DFT results

Calculations on MgCp2 adsorbed on bare Cu(111) (coverage 1.14 per nm², intact) with vdW-DF2 (remark: partly dissociated, with a bond stretched by over 18%; at best metastable, as a reacted form is lower in r2SCAN+rVV10) yield a shortest Mg_ads–Cu_surf bond distance of 2.71 Å.